DFT results

An In atom (bonded to 6 O; 3.82 Å from the defect) at an O vacancy holding two H (charge 0; as two H on metals; the missing O was bonded to 4 In; nearest metals In at 2.1 Å, In at 2.2 Å, In at 2.2 Å, In at 2.3 Å and Zn at 3.5 Å) in amorphous In-Zn oxide (In:Zn = 1:1) was studied in DFT (r2SCAN) (remark: not checked against measurements; a learned potential made the glass; with the core hole its sign may differ), where its initial-state In 1s core-level shift (CLS) from the mean In binding energy in the defect-free film equals -0.49 eV and its initial-state indium 1s core-electron binding energy minus that of the same atom without the defect equals -0.01 eV.
An In atom (bonded to 6 O; 2.29 Å from the defect) at an O vacancy (charge +2; the missing O was bonded to 1 In, 1 Ga and 2 Zn; nearest metals Zn at 1.6 Å, In at 2.3 Å, Zn at 2.3 Å, Ga at 2.7 Å and In at 3.4 Å) in amorphous InGaZnO4 (cooled at 270 K/ps) was studied in DFT (r2SCAN) (remark: not checked against measurements; a learned potential made the glass; without the cell's charged background, about 0.2 eV higher per unit of positive charge; with the core hole its sign may differ), where its initial-state In 1s core-level shift (CLS) from the mean In binding energy in the defect-free film equals 0.23 eV and its initial-state indium 1s core-electron binding energy minus that of the same atom without the defect equals 0.02 eV.
An In atom (with a share of the trapped electrons; neighbours O at 2.11, 2.18, 2.20, 2.26 and 2.26 Å; nearest metal In at 2.87 Å; 1.86 Å from the defect) at an O vacancy (charge 0; the missing O was bonded to 3 In; nearest metals In at 1.7 Å, In at 1.9 Å, In at 2.3 Å, In at 3.1 Å and Ga at 3.3 Å) in amorphous 2:1:1 indium-gallium-zinc oxide was studied in DFT (r2SCAN) (remark: not checked against measurements; a learned potential made the glass; with the core hole its sign may differ), where its initial-state In 1s core-level shift (CLS) from the mean In binding energy in the defect-free film equals -0.17 eV and its initial-state indium 1s core-electron binding energy minus that of the same atom without the defect equals 0.56 eV.
An In atom (bonded to 6 O; 3.80 Å from the defect) at an O vacancy (charge +2; the missing O was bonded to 4 In; nearest metals In at 2.0 Å, In at 2.1 Å, In at 2.3 Å, In at 2.6 Å and In at 3.4 Å) in indium zinc oxide (amorphous, 2 In per 1 Zn) was studied in DFT (r2SCAN) (remark: not checked against measurements; a learned potential made the glass; without the cell's charged background, about 0.2 eV higher per unit of positive charge; with the core hole its sign may differ), where its initial-state In 1s core-level shift (CLS) from the mean In binding energy in the defect-free film equals -0.17 eV and its initial-state indium 1s core-electron binding energy minus that of the same atom without the defect equals 0.23 eV.
An In atom (bonded to 6 O; 3.56 Å from the defect) at an O vacancy (charge 0; the missing O was bonded to 1 In, 1 Ga and 2 Zn; nearest metals Zn at 1.6 Å, Ga at 1.8 Å, Zn at 1.8 Å, In at 2.9 Å and Zn at 3.4 Å) in amorphous 2:1:2 indium-gallium-zinc oxide was studied in DFT (r2SCAN) (remark: not checked against measurements; a learned potential made the glass; with the core hole its sign may differ), where its initial-state In 1s core-level shift (CLS) from the mean In binding energy in the defect-free film equals -0.24 eV and its initial-state indium 1s core-electron binding energy minus that of the same atom without the defect equals -0.21 eV.
An In atom (neighbours O at 2.12, 2.13, 2.14, 2.15 and 2.25 Å; nearest metal In at 3.23 Å; 2.0 Å from the defect) at an O vacancy (charge +2; the missing O was bonded to 4 In; nearest metals In at 2.0 Å, In at 2.4 Å, In at 2.5 Å, In at 2.7 Å and In at 3.2 Å) in amorphous In2O3 was studied in DFT (r2SCAN) (remark: not checked against measurements; a learned potential made the glass; includes a lasting rearrangement of the glass; without the cell's charged background, about 0.2 eV higher per unit of positive charge; with the core hole its sign may differ), where its initial-state In 1s core-level shift (CLS) from the mean In binding energy in the defect-free film equals 0.60 eV and its initial-state indium 1s core-electron binding energy minus that of the same atom without the defect equals 0.41 eV.
Within DFT (r2SCAN), an In atom (bonded to 6 O; 3.79 Å from the defect) at an O vacancy holding one H (charge -1; as H on metal; the missing O was bonded to 1 In, 1 Ga and 1 Zn; nearest metals Ga at 1.4 Å, In at 1.8 Å, Zn at 2.2 Å, In at 3.2 Å and Zn at 3.3 Å) in amorphous 4:2:3 indium-gallium-zinc oxide (remark: not checked against measurements; a learned potential made the glass; it may ionize in a larger cell; metals trap two of the electrons, and in HSE06 such forms are almost never as stable as charge +1; without the cell's charged background, about 0.2 eV higher per unit of positive charge; with the core hole its sign may differ) is found to have an initial-state In 1s core-level shift (CLS) from the mean In binding energy in the defect-free film of -0.07 eV and an initial-state indium 1s core-electron binding energy minus that of the same atom without the defect of 0.10 eV.
Within DFT (r2SCAN), an In atom (bonded to 6 O; 3.30 Å from the defect) at interstitial H (charge +1; as a hydroxyl; nearest metals Zn at 2.5 Å, In at 2.6 Å, Ga at 2.7 Å, In at 2.8 Å and Zn at 2.9 Å) in amorphous 1:1:4 indium-gallium-zinc oxide (remark: not checked against measurements; a learned potential made the glass; without the cell's charged background, about 0.2 eV higher per unit of positive charge; with the core hole its sign may differ) is found to have an initial-state In 1s core-level shift (CLS) from the mean In binding energy in the defect-free film of -0.05 eV and an initial-state indium 1s core-electron binding energy minus that of the same atom without the defect of 0.07 eV.
An In atom (bonded to 5 O; 3.65 Å from the defect) at interstitial H (charge +1; as a hydroxyl; nearest metals Zn at 2.2 Å, Zn at 2.4 Å, Ga at 2.4 Å, Zn at 2.5 Å and Zn at 2.5 Å) in amorphous 1:3:2 indium-gallium-zinc oxide was studied in DFT (r2SCAN) (remark: not checked against measurements; a learned potential made the glass; without the cell's charged background, about 0.2 eV higher per unit of positive charge; with the core hole its sign may differ), where its initial-state In 1s core-level shift (CLS) from the mean In binding energy in the defect-free film equals 0.04 eV and its initial-state indium 1s core-electron binding energy minus that of the same atom without the defect equals -0.15 eV.
Within DFT (r2SCAN), an In atom (bonded to 5 O; 3.20 Å from the defect) at an O vacancy holding two H (charge +2; as one H on metal and a hydroxyl; the missing O was bonded to 3 In and 1 Ga; nearest metals Ga at 1.7 Å, In at 2.3 Å, In at 2.6 Å, In at 2.9 Å and In at 3.3 Å) in amorphous 3:1:1 indium-gallium-zinc oxide (remark: not checked against measurements; a learned potential made the glass; without the cell's charged background, about 0.2 eV higher per unit of positive charge; with the core hole its sign may differ) is found to have an initial-state In 1s core-level shift (CLS) from the mean In binding energy in the defect-free film of 0.12 eV and an initial-state indium 1s core-electron binding energy minus that of the same atom without the defect of -0.02 eV.
Within DFT (r2SCAN), an In atom (neighbours O at 2.07, 2.14, 2.16, 2.17 and 2.22 Å; nearest metal Zn at 2.86 Å; 2.66 Å from the defect) at interstitial H (charge +1; as a hydroxyl; nearest metals Zn at 2.4 Å, Zn at 2.6 Å, Zn at 2.6 Å, In at 2.7 Å and In at 2.8 Å) in indium zinc oxide (amorphous, 1 In per 2 Zn) (remark: not checked against measurements; a learned potential made the glass; without the cell's charged background, about 0.2 eV higher per unit of positive charge; with the core hole its sign may differ) is found to have an initial-state In 1s core-level shift (CLS) from the mean In binding energy in the defect-free film of 0.47 eV and an initial-state indium 1s core-electron binding energy minus that of the same atom without the defect of 0.24 eV.
An In atom (bonded to 5 O; 3.74 Å from the defect) at interstitial H (charge +1; as a hydroxyl; nearest metals Ga at 2.5 Å, Ga at 2.5 Å, Ga at 2.7 Å, Ga at 2.8 Å and Ga at 3.1 Å) in indium gallium oxide (amorphous, 1 In per 5 Ga) was studied in DFT (r2SCAN) (remark: not checked against measurements; a learned potential made the glass; without the cell's charged background, about 0.2 eV higher per unit of positive charge; with the core hole its sign may differ), where its initial-state In 1s core-level shift (CLS) from the mean In binding energy in the defect-free film equals 0.46 eV and its initial-state indium 1s core-electron binding energy minus that of the same atom without the defect equals 0.10 eV.